Computed values

Calculations on trigonal IrC6N6H3 (P-31m) with PET-OMat-S (machine-learned potential) yield a second-order elastic constant C44 of 63.97 GPa, a ν_VRH of 0.314, a polycrystalline longitudinal sound velocity of 5.526 km s⁻¹, a transverse elastic wave velocity in the polycrystal of 2.876 km s⁻¹ and a Debye temperature derived from elastic moduli of 396.1 K.